With PBEsol + a Boltzmann size-effect model, we obtain for L12 NbRu3 [Pm-3m] (single-crystalline, specularity parameter p = 0, average over crystal orientations) (remark: not checked against measurements; its bulk resistivity comes from a calculation that missed its lab check) a line resistivity at 295 K (5 nm CD, aspect ratio 1) of 22.1 μΩ·cm, a line resistivity at 295 K (10 nm CD, aspect ratio 1) of 17.0 μΩ·cm, a line resistivity at 295 K (20 nm CD, aspect ratio 1) of 14.4 μΩ·cm and a line resistivity at 295 K (50 nm CD, aspect ratio 1) of 12.9 μΩ·cm.
Calculations on a Ga atom (bonded to 3 N at 1.92 to 1.98 Å; 1.8 Å from the defect's centre; 0.8 Å into the GaN from the interface at the Ga face (0001) of GaN) at an N vacancy (charge 0; spin moment 1 μB; 1.4 Å into the GaN from the interface at the Ga face (0001) of GaN) in a stack of Si3N4/GaN structure with polar interfaces with HSE06 ΔSCF (remark: atoms' shifts narrowly missed their lab check; one small model of the interface; the mean of any spin-split line; includes a move of the unpaired electrons, which photoemission may not show) yield a Ga 2p core-level shift (CLS) from the mean binding energy inside the GaN in the absence of the defect of -0.07 eV.